Simulation summary

## bare TiN(100) slab, reaction LaCp3 → C15H14La* + H* (by C-H scission, on the surface's metal atoms; LaCp3 = tris(cyclopentadienyl)lanthanum) at a full inhibitor layer of butanethiol (bound by BuSH → C4H9S* + ½ H2; 5.6 per nm²), 1.78 nm² surface unit cell
rev-vdW-DF2//r2SCAN+rVV10 results
remark: not checked against measurements; from a constrained structure, not a true saddle; other bonds change too; the inhibitors move aside, over an unknown barrier; the reference layer relaxed to a lower form
transition-state energy (relative to the separated reactants): 6.37 eV
activation barrier (from the adsorbed state): 7.00 eV
shift of the transition-state energy by the inhibitor (inhibited less uninhibited surface, each at its best site): 6.17 eV

## bare Cu(111) surface, reaction Hf(OiPr)4 → C12H27HfO4* + H* (by C-H scission; Hf(OiPr)4 = tetraisopropoxohafnium), lateral cell area 1.48 nm², under 10 Pa of gas
transition-state theory on optB88-vdW//r2SCAN+rVV10 results
remark: r2SCAN+rVV10 missed its lab check on sticking probabilities; assumes that the H is carried off
log10 of the net rate per site in s⁻¹, ignoring competing reactions (150 °C): 2.2
log10 of the net rate per site in s⁻¹, ignoring competing reactions (250 °C): 3.7
log10 of the net rate per site in s⁻¹, ignoring competing reactions (350 °C): 3.2
log10 of the net rate per site in s⁻¹, ignoring competing reactions (450 °C): 2.3

## bare Ru(0001), bis(acetylacetonato)dicarbonylruthenium adsorbed on a full inhibitor layer of butanethiol (bound by BuSH → C4H9S* + ½ H2; 5.7 per nm²), less one molecule per cell,, 1.57 nm² cell
rev-vdW-DF2//r2SCAN+rVV10 results
remark: not checked against measurements
molecular adsorption energy (negative if bound): -0.67 eV

## a-SiO₂ slab with 4.1 surface OH per nm², (1,3-cyclohexadiene)(methylcyclopentadienyl)iridium adsorbed on a full inhibitor layer of (dimethylamino)trimethylsilane (bound by SiMe3(NMe2) + H* → SiC3H9* + C2H7N; 2.8 per nm²), lateral cell area 1.45 nm², under 10 Pa of gas
transition-state theory on rev-vdW-DF2//r2SCAN+rVV10 results
remark: not checked against measurements; one patch of a glass that a learned potential made; the slab has a lower form; with estimated vibrations
log10 of the equilibrium fractional coverage by the intact molecule, ignoring reactions (250 °C): -10.1

## a-HfO₂ slab with 6.7 surface OH per nm², tetrakis(dimethylamido)hafnium adsorbed on a full inhibitor layer of isopropanol (bound by iPrOH + OH* → C3H7O* + H2O; 5.0 per nm²), 1.19 nm² surface unit cell
transition-state theory on ωB97M-V//r2SCAN+rVV10 results
remark: not checked against measurements; one patch of a glass that a learned potential made; with estimated vibrations
log10 of the rate constant of molecular desorption in s⁻¹ (150 °C): 10.3
log10 of the rate constant of molecular desorption in s⁻¹ (250 °C): 12.0
log10 of the rate constant of molecular desorption in s⁻¹ (350 °C): 13.1

## bare W(110), tris(methylcyclopentadienyl)yttrium adsorbed, 1.13 nm² cell, gas at 10 Pa
transition-state theory on optB88-vdW//r2SCAN+rVV10 results
remark: not checked against measurements; crowded by its periodic images; the adsorbed molecule has a nearly broken bond
log10 of the equilibrium fractional coverage by the intact molecule, ignoring reactions (250 °C): 0.0

## bare Co(0001) surface, tetrakis(dimethylamido)hafnium adsorbed on a full inhibitor layer of butylphosphonic acid (bound by BuPO3H2 → PC4H10O3* + ½ H2; 5.4 per nm²), 1.47 nm² surface unit cell
rev-vdW-DF2//r2SCAN+rVV10 results
remark: not checked against measurements
molecular adsorption energy (negative if bound): -0.51 eV

## amorphous Si3N4 with 4.3 NH2 and 4.3 NH per nm², reaction [C6H5O]* + Ru(EtCp)2 → EtCp* + [C6H5O]Ru(EtCp) (Ru(EtCp)2 = bis(ethylcyclopentadienyl)ruthenium) at a full inhibitor layer of phenol (bound by phenol → C6H5O* + H*; 1.7 per nm²), 1.16 nm² cell, gas at 10 Pa
transition-state theory on optB88-vdW//r2SCAN+rVV10 results
remark: not checked against measurements; from a constrained structure, not a true saddle; its edge-sharing tetrahedra may be unusually reactive; one patch of a glass that a learned potential made; the final products' energy is unknown; the slab has a lower form; with estimated vibrations
log10 of the net rate per site in s⁻¹, ignoring competing reactions (150 °C): -51.5
log10 of the net rate per site in s⁻¹, ignoring competing reactions (250 °C): -41.5
log10 of the net rate per site in s⁻¹, ignoring competing reactions (350 °C): -35.1